Calculated properties

Task: estimate the r2SCAN result for the (211) surface plane of UB12 in Fm-3m.
Answer: surface energy 3.22 J/m²

Task: estimate the HSE06 result for Rb2GeSe3 in C2/m.
Answer: calculated least direct gap 2.56 eV and calculated band gap with spin-orbit coupling 2.44 eV

Task: estimate the r2SCAN result for the (100) surface plane of PbOsSc2 in Fm-3m.
Answer: work function 3.76 eV

Task: estimate the PBEsol result for the (103) surface plane of WYC2 in Pnma.
Answer: surface energy 2.13 J/m²

Q: What does r2SCAN give for the (0001) surface plane of Ru3Ta in P-6m2?
A: The adsorption energy of H by r2SCAN is -0.76 eV, the adsorption energy of OH by r2SCAN is -0.425 eV and the adsorption energy of H less that of OH by r2SCAN is -0.34 eV.

Q: What does r2SCAN give for β-ZrSi in Cmcm?
A: The net magnetic moment is 0.00 μB per atom.

Task: estimate the HSE06 with spin-orbit coupling result for CdKSb in P4/nmm.
Answer: calculated band gap 0.17 eV

Q: What does r²SCAN+rVV10 give for ZnCuAgGeSe4 in I-4?
A: The net magnetic moment is 0.00 μB per atom.